[Meep, on r2SCAN with the gap of HSE06] triclinic V3Ti4SbO18 (P1, triclinic), gap: HSE06, wavelength: 248, period: 100, width: 30, height: 150: wire-grid extinction ratio (ER) at λ = 248 nm = 47.4 dB, wire-grid transmission for the passed polarisation at 248 nm = 39 %